Calculated properties

compound	space group	case	theory	remark	result
protolytic elimination of HCl from ZrCl₃I + HI to form ZrCl₂I₂ in the gas phase	-	-	r2SCAN-D4//ωB97X-D3(BJ)	the same calculation in ωB97M-V missed its lab check on activation energies	activation enthalpy at 298 K relative to the separated reactants on the singlet surface 21.2 kJ/mol
three-coordinated Si defect (2 × Si, 1 × O neighbors) near the interface of Si(001) with HfO₂	-	0.4 Å into the Si from interface 1, the upper (001) face of Si against HfO2, total charge 0, reaction: Si-H → bare Si + H in a nearby bond	HSE06	one path at one site in one model; this method missed its lab check	ΔE‡ (forward) 2.81 eV
unmodified ruthenium (10-10)	-	ordered monolayer of the carboxylic acid C9H18O2 (R-COOH → RCOO* + ½ H2, R = octyl)	BEEF-vdW on rev-vdW-DF2 geometries	this kind of calculation missed its lab check	surface coverage giving the lowest energy per molecule, out of 3.49 and 4.36 4.36 molecules/nm²
beta-Ga2O3	C2/m	Ca on Ga's site, charge 0, spin 1/2, on the Ga site with 6 O at a mean 2.00 Å, about C1 symmetry, nucleus: Ga with 6 O at 1.93 to 2.08 Å, 3.51 Å from the atom with the most spin	r2SCAN on HSE06 geometries	-	⁶⁹Ga nuclear quadrupole coupling eQV_zz/h 8.02 MHz; Voronoi spin population of the atom -0.002 electrons